Calculated properties

formula & space group & system & method & mean density of states in a window of roughly ±0.4 eV centred on E_F [states/eV per atom] \\
\hline
lautite (CuAsS) & - & As_{i}[0], 24-atom supercell & r²SCAN & 0.132 \\
GeC & Imm2 & neutral H interstitial, 30-atom cell & GGA-PBE & 0.254 \\
PtLi2H2 & I4/mmm & - & LDA & 0.107 \\
CdSnSeTe & R3m & - & SCAN & 0.141 \\
Rh2CdPbGe2 & Cm & - & SCAN & 0.483 \\
Ta2NbC2Si & I4mm & Hf_{Nb}, 1/5 substitution & GGA-PBE & 0.335 \\
Ga2NP & P3m1 & biaxially strained by -4.5% in the (0001) plane & SCAN & 0.077 \\
LaRu2P2 & I4/mmm & Sr substituting for La, 1 in 5 & r²SCAN & 0.448 \\